First-principles data

P-type conduction in Ag1 P3 S6 (space group P2/c, no. 13) was studied in r²SCAN + SOC, where its thermoelectric power at 600 K and a carrier density of 1e+18 cm⁻³ equals 724 μV K⁻¹, its thermoelectric power at 600 K and a carrier density of 1e+19 cm⁻³ equals 526 μV K⁻¹, its thermoelectric power at 600 K and a carrier density of 1e+20 cm⁻³ equals 331 μV K⁻¹ and its thermoelectric power at 600 K and a carrier density of 1e+21 cm⁻³ equals 150 μV K⁻¹.
Within r²SCAN + SOC, conduction-band electrons in monoclinic Rb2KYF6 is found to have a thermoelectric power at 600 K and a carrier density of 1e+18 cm⁻³ of -504 μV K⁻¹, a thermoelectric power at 600 K and a carrier density of 1e+19 cm⁻³ of -308 μV K⁻¹ and a thermoelectric power at 600 K and a carrier density of 1e+20 cm⁻³ of -132 μV K⁻¹.
Within HSE06 + SOC, p-type conduction in t-hafnia is found to have a thermoelectric power at 600 K and a carrier density of 1e+18 cm⁻³ of 860 μV K⁻¹, a thermoelectric power at 600 K and a carrier density of 1e+19 cm⁻³ of 662 μV K⁻¹, a thermoelectric power at 600 K and a carrier density of 1e+20 cm⁻³ of 464 μV K⁻¹ and a thermoelectric power at 600 K and a carrier density of 1e+21 cm⁻³ of 270 μV K⁻¹.
Conduction-band electrons in Cl1 Mo1 O4 Tm1 (space group C2/m, no. 12) was studied in HSE06 hybrid DFT, where its thermoelectric power at 600 K and a carrier density of 1e+18 cm⁻³ equals -627 μV K⁻¹, its thermoelectric power at 600 K and a carrier density of 1e+19 cm⁻³ equals -429 μV K⁻¹, its thermoelectric power at 600 K and a carrier density of 1e+20 cm⁻³ equals -237 μV K⁻¹ and its thermoelectric power at 600 K and a carrier density of 1e+21 cm⁻³ equals -80 μV K⁻¹.
Within HSE06 + SOC, p-type conduction in silver tantalate (space group R-3c, no. 167) is found to have a thermoelectric power at 600 K and a carrier density of 1e+18 cm⁻³ of 854 μV K⁻¹, a thermoelectric power at 600 K and a carrier density of 1e+19 cm⁻³ of 656 μV K⁻¹, a thermoelectric power at 600 K and a carrier density of 1e+20 cm⁻³ of 458 μV K⁻¹ and a thermoelectric power at 600 K and a carrier density of 1e+21 cm⁻³ of 262 μV K⁻¹.
Within HSE06 hybrid DFT, conduction-band electrons in delta-germanium disulfide (space group I41/acd, no. 142) is found to have a thermoelectric power at 600 K and a carrier density of 1e+18 cm⁻³ of -611 μV K⁻¹, a thermoelectric power at 600 K and a carrier density of 1e+19 cm⁻³ of -415 μV K⁻¹, a thermoelectric power at 600 K and a carrier density of 1e+20 cm⁻³ of -234 μV K⁻¹ and a thermoelectric power at 600 K and a carrier density of 1e+21 cm⁻³ of -100 μV K⁻¹.
Within HSE06 + SOC, p-type conduction in N4 Sr1 Ta2 (space group Cmcm, no. 63) is found to have a thermoelectric power at 600 K and a carrier density of 1e+18 cm⁻³ of 720 μV K⁻¹, a thermoelectric power at 600 K and a carrier density of 1e+19 cm⁻³ of 522 μV K⁻¹, a thermoelectric power at 600 K and a carrier density of 1e+20 cm⁻³ of 327 μV K⁻¹ and a thermoelectric power at 600 K and a carrier density of 1e+21 cm⁻³ of 149 μV K⁻¹.
Within r²SCAN + SOC, p-type conduction in Ge1 Ir1 Sc1 (space group Pnma, no. 62) (remark: The undoped crystal's own electrons and holes change the coefficient by 10 μV/K or more up to 10²¹ per cm³ at 300 K, up to 10²¹ at 600 K and up to 10²¹ at 900 K, and the second set's often at heavier doping and lower temperature too. Those values, of which some even have their sign reversed, hang on the overlap, and on giving electrons and holes the same relaxation time. HSE06 gives these bands no gap) is found to have a thermoelectric power at 600 K and a carrier density of 1e+18 cm⁻³ of -4 μV K⁻¹, a thermoelectric power at 600 K and a carrier density of 1e+19 cm⁻³ of -3 μV K⁻¹, a thermoelectric power at 600 K and a carrier density of 1e+20 cm⁻³ of -2 μV K⁻¹ and a thermoelectric power at 600 K and a carrier density of 1e+21 cm⁻³ of 11 μV K⁻¹.
Within r²SCAN + SOC, holes in HgP2 (space group P63/mmc) (remark: The undoped crystal's own electrons and holes change the coefficient by 10 μV/K or more up to 10¹⁹ per cm³ at 600 K and up to 10²⁰ at 900 K, and the second set's often at heavier doping and lower temperature too. Those values, of which some even have their sign reversed, hang on the gap, and on giving electrons and holes the same relaxation time. r2SCAN usually makes a gap too narrow. HSE06 gives these bands a gap of 0.27 eV) is found to have a thermoelectric power at 600 K and a carrier density of 1e+18 cm⁻³ of 57 μV K⁻¹, a thermoelectric power at 600 K and a carrier density of 1e+19 cm⁻³ of 305 μV K⁻¹, a thermoelectric power at 600 K and a carrier density of 1e+20 cm⁻³ of 206 μV K⁻¹ and a thermoelectric power at 600 K and a carrier density of 1e+21 cm⁻³ of 147 μV K⁻¹.
Within HSE06 + SOC, p-type conduction in Ag1 Al1 S1 Se1 (space group Cc, no. 9) is found to have a thermoelectric power at 600 K and a carrier density of 1e+18 cm⁻³ of 748 μV K⁻¹, a thermoelectric power at 600 K and a carrier density of 1e+19 cm⁻³ of 550 μV K⁻¹, a thermoelectric power at 600 K and a carrier density of 1e+20 cm⁻³ of 354 μV K⁻¹ and a thermoelectric power at 600 K and a carrier density of 1e+21 cm⁻³ of 169 μV K⁻¹.
Within r²SCAN + SOC, p-type conduction in Hf1 O6 Sr4 (space group R-3c, no. 167) (remark: The holes are so heavy that they may hop rather than move in bands, which the calculation assumes) is found to have a thermoelectric power at 600 K and a carrier density of 1e+18 cm⁻³ of 819 μV K⁻¹, a thermoelectric power at 600 K and a carrier density of 1e+19 cm⁻³ of 621 μV K⁻¹, a thermoelectric power at 600 K and a carrier density of 1e+20 cm⁻³ of 423 μV K⁻¹ and a thermoelectric power at 600 K and a carrier density of 1e+21 cm⁻³ of 230 μV K⁻¹.
Conduction-band electrons in Ca1 S5 Sr4 (space group I4/mmm, no. 139) was studied in r²SCAN + SOC, where its thermoelectric power at 600 K and a carrier density of 1e+18 cm⁻³ equals -582 μV K⁻¹, its thermoelectric power at 600 K and a carrier density of 1e+19 cm⁻³ equals -385 μV K⁻¹, its thermoelectric power at 600 K and a carrier density of 1e+20 cm⁻³ equals -194 μV K⁻¹ and its thermoelectric power at 600 K and a carrier density of 1e+21 cm⁻³ equals -59 μV K⁻¹.
P-type conduction in Cd2 Cu1 Ga1 S4 (space group Cm, no. 8) was studied in r²SCAN + SOC (remark: The undoped crystal's own electrons and holes change the coefficient by 10 μV/K or more up to 10¹⁸ per cm³ at 300 K, up to 10¹⁹ at 600 K and up to 10²⁰ at 900 K, and the second set's often at heavier doping and lower temperature too. Those values, of which some even have their sign reversed, hang on the gap, and on giving electrons and holes the same relaxation time. r2SCAN usually makes a gap too narrow. HSE06 gives these bands a gap of 1.13 eV), where its thermoelectric power at 600 K and a carrier density of 1e+18 cm⁻³ equals -137 μV K⁻¹, its thermoelectric power at 600 K and a carrier density of 1e+19 cm⁻³ equals 220 μV K⁻¹, its thermoelectric power at 600 K and a carrier density of 1e+20 cm⁻³ equals 276 μV K⁻¹ and its thermoelectric power at 600 K and a carrier density of 1e+21 cm⁻³ equals 108 μV K⁻¹.
Electrons in Be2SnSiP4 (space group I-4) was studied in HSE06 + SOC, where its thermoelectric power at 600 K and a carrier density of 1e+18 cm⁻³ equals -513 μV K⁻¹, its thermoelectric power at 600 K and a carrier density of 1e+19 cm⁻³ equals -322 μV K⁻¹, its thermoelectric power at 600 K and a carrier density of 1e+20 cm⁻³ equals -178 μV K⁻¹ and its thermoelectric power at 600 K and a carrier density of 1e+21 cm⁻³ equals -79 μV K⁻¹.
Holes in HoP (space group Fm-3m) was studied in r²SCAN + SOC (remark: The undoped crystal's own electrons and holes change the coefficient by 10 μV/K or more up to 10²⁰ per cm³ at 300 K, up to 10²¹ at 600 K and up to 10²¹ at 900 K, and the second set's often at heavier doping and lower temperature too. Those values, of which some even have their sign reversed, hang on the overlap, and on giving electrons and holes the same relaxation time. r2SCAN can close a real gap. In the DFT code and without spin-orbit coupling, HSE06 gives these bands no gap), where its thermoelectric power at 600 K and a carrier density of 1e+18 cm⁻³ equals -9 μV K⁻¹, its thermoelectric power at 600 K and a carrier density of 1e+19 cm⁻³ equals -9 μV K⁻¹, its thermoelectric power at 600 K and a carrier density of 1e+20 cm⁻³ equals -6 μV K⁻¹ and its thermoelectric power at 600 K and a carrier density of 1e+21 cm⁻³ equals 19 μV K⁻¹.
Within r²SCAN + SOC, p-type conduction in GaH2P3O10·2H2O (space group P2/c, no. 13) (remark: The holes are so heavy that they may hop rather than move in bands, which the calculation assumes) is found to have a thermoelectric power at 600 K and a carrier density of 1e+18 cm⁻³ of 758 μV K⁻¹, a thermoelectric power at 600 K and a carrier density of 1e+19 cm⁻³ of 559 μV K⁻¹, a thermoelectric power at 600 K and a carrier density of 1e+20 cm⁻³ of 360 μV K⁻¹ and a thermoelectric power at 600 K and a carrier density of 1e+21 cm⁻³ of 161 μV K⁻¹.